Compound; Space group; Case; Theory; Remark; Result
tetragonal (P42/nmc) ZrO₂ co-doped with 3.12 at.% Mg and 3.12 at.% Mo (cation basis); -; fully relaxed Zr₃₀MgMoO₆₄ supercell, one special quasi-random structure; r²SCAN+rVV10; -; "density ρ 6.002 g/cm³; effective polar phonon wavenumber 220 cm⁻¹"
TiSi₂; Cmcm; randomly placed Si atoms on Ti sites, 18% of Ti sites, equivalent to 6.1 per 100 total lattice sites; GGA-PBEsol; many defects may have changed form on relaxing; "density ρ 3.90 g/cm³; volume change relative to the perfect crystal with the same number of lattice sites (uncertainty at least 0.5 percentage points) 2.3 %"
Al5W; P6322; antisite disorder, long-range order parameter 0.74, where 1 is ordered and 0 random; GGA-PBEsol; -; "density ρ 5.76 g/cm³; volume change relative to the perfect crystal with the same number of lattice sites (uncertainty at least 0.5 percentage points) 1.3 %"
scandium-doped ZrO₂ in the polar Pca2_1 phase, Sc on 6.25% of cation sites with compensating V_O on 1.56% of O sites; -; (001) film, -2% biaxial strain, one Zr₃₀Sc₂O₆₃ SQS; r²SCAN+rVV10; -; "density ρ 6.032 g/cm³; effective polar phonon wavenumber 321 cm⁻¹"
polar o-phase (Pca21) HfO₂ containing uncompensated O vacancies at a site concentration of 3.12%; -; supercell of Hf₃₂O₆₂, σ_ij = 0 for all components; r²SCAN+rVV10; -; "density ρ 10.558 g/cm³; effective polar phonon wavenumber 315 cm⁻¹"
HfO₂ with the monoclinic P21/c crystal structure; -; coherent with the (001) plane of the polar phase at +3% biaxial strain, in its own most stable orientation; r²SCAN+rVV10; -; "density ρ 10.034 g/cm³; effective polar phonon wavenumber 338 cm⁻¹"
wurtzite Ga₀.₇₅Sc₀.₂₅N containing 16.7 at.% yttrium relative to total cations; -; fully relaxed Ga₂₈Sc₁₂Y₈N₄₈ supercell, one special quasi-random structure; r²SCAN+rVV10; -; "density ρ 5.180 g/cm³; effective frequency of polar phonons polarized perpendicular to c 503 cm⁻¹; effective polar optical phonon frequency parallel to the c axis 407 cm⁻¹"
In/Nb co-substituted ZrO₂ (monoclinic, P21/c) with cation fractions of 6.25% and 6.25%, respectively; -; fully relaxed Zr₂₈In₂Nb₂O₆₄ supercell, one special quasi-random structure; r²SCAN+rVV10; -; "density ρ 5.940 g/cm³; effective polar phonon wavenumber 342 cm⁻¹"
monoclinic (P21/c) HfO2 with Nb on 6.25% of the cation sites and N on 3.12% of the anion sites; -; stress-free, one quasi-random Hf30Nb2O62N2 cell; r²SCAN+rVV10; -; "density ρ 9.964 g/cm³; effective polar phonon wavenumber 347 cm⁻¹"
tetragonal (P42/nmc) ZrO₂ co-doped with 6.25 at.% Y and 6.25 at.% Nb (cation basis); -; fully relaxed Zr₂₈Y₂Nb₂O₆₄ supercell, one special quasi-random structure; r²SCAN+rVV10; -; "density ρ 6.058 g/cm³; effective polar phonon wavenumber 221 cm⁻¹"
Zn-Mo co-doped wurtzite AlN with 12.5% Zn and 4.17% Mo on the cation sites; -; fully relaxed Al₄₀Zn₆Mo₂N₄₈ supercell, one special quasi-random structure; r²SCAN+rVV10; -; density ρ 3.776 g/cm³
strontium-doped Hf₀.₅Zr₀.₅O₂ in the polar Pca2_1 phase, Sr on 3.12% of cation sites with compensating V_O on 1.56% of O sites; -; (001) film, -3% biaxial strain, one Zr₁₆Hf₁₅SrO₆₃ SQS; r²SCAN+rVV10; -; "density ρ 8.371 g/cm³; effective polar phonon wavenumber 327 cm⁻¹"
polar o-Hf₀.₅Zr₀.₅O₂ co-doped with cation-site La (3.12%) and anion-site F (1.56%); -; fully relaxed Zr₁₆Hf₁₅LaO₆₃F supercell, one special quasi-random structure; r²SCAN+rVV10; -; "density ρ 8.112 g/cm³; effective polar phonon wavenumber 302 cm⁻¹"
tetragonal (P42/nmc) HfO2 with Si on 6.25% of the cation sites; -; clamped to the polar phase's (001) plane at +3% biaxial strain, in its own lowest orientation, one quasi-random Hf30Si2O64 cell; r²SCAN+rVV10; the tetragonal cell is distorted, and is tetragonal only on average; "density ρ 9.688 g/cm³; effective polar phonon wavenumber 311 cm⁻¹"
tetragonal (P42/nmc) Hf0.25Zr0.75O2 with Ge on 3.12% of the cation sites; -; stress-free, one quasi-random Zr24Hf7GeO64 cell; r²SCAN+rVV10; -; "density ρ 7.056 g/cm³; effective polar phonon wavenumber 210 cm⁻¹"
solid Mo(C15H22)(CO)3 (C15H22 has SMILES Cc1ccc2c(c1)C(C)(C)CCCC2C); -; molecular crystal, space group P212121, 4 formula units per primitive cell, hypothetical packing copied from the Cr analogue; rev-vdW-DF2; -; "density ρ 1.524 g/cm³; shortest lattice parameter 9.138 Å; median(a, b, c) 10.371 Å; maximum lattice parameter, max(a, b, c) 17.582 Å"